| formula | symmetry | case | theory | calculated band gap [eV] |
|---|---|---|---|---|
| monoclinic InAg2Au6 | C2/m, No. 12 | (100) facet, 8.7-Å-thick slab | HISS | 0.0 |
| MgAu4CuAl2 | R-3m | - | PBEsol | 0.0 |